{"compound": "Fr₂HgCl₂F₂", "space_group": "I4/mmm, No. 139", "method": "r2SCAN with spin–orbit coupling", "r2SCAN gap with the coupling [eV]": 2.64}
{"compound": "InGaBi", "space_group": "I4mm, No. 107", "method": "r2SCAN+rVV10", "reflectance (450 nm) [%]": 85, "reflectance (550 nm) [%]": 82, "reflectance (633 nm) [%]": 80, "reflectance (650 nm) [%]": 80}
{"compound": "CeErSe3", "space_group": "Cmcm", "method": "DFT-HSE06", "remark": "4f levels left out", "calculated band gap [eV]": 1.0}
{"compound": "Hf₈Pd₃Ag", "space_group": "P4/mmm, No. 123", "method": "DFT-r2SCAN", "mean interband ε2 from 800 to 2500 nm": 30}